Computed values

With LDA, we obtain for a sheet of BiSbIBr5 (+2.25% biaxial strain in its plane) (remark: doubtful) an EA of 4.79 eV.
Calculations on a freestanding sheet of InSbTe<sub>3</sub> (uniaxial ε = +2% along the shortest lattice translation) with r²SCAN (remark: doubtful) yield an EA of 4.63 eV.
Calculations on a freestanding sheet of InSe (indium(II) selenide) (uniaxial strain ε<sub>yy</sub> = +0.8%, y in-plane and ⊥ shortest lattice vector) with GGA-PBEsol yield an EA of 4.37 eV.
Calculations on a freestanding sheet of GeSb<sub>2</sub>S<sub>4</sub> with HSE (remark: doubtful) yield an EA of 5.52 eV.
Calculations on a freestanding sheet of WTe<sub>2</sub> (tungsten telluride) with PBE+SOC yield an EA of 3.67 eV.
With HSE, we obtain for a freestanding sheet of La<sub>2</sub>MnSe<sub>2</sub>Te<sub>2</sub> an EA of 4.35 eV.
With r2SCAN+SOC, we obtain for a freestanding sheet of WSSe (ε<sub>biax</sub> = -1% in plane) (remark: doubtful) an EA of 3.38 eV.
With GGA-PBE, we obtain for a freestanding sheet of GeBi<sub>2</sub>Te<sub>4</sub> (remark: doubtful) an EA of 4.70 eV.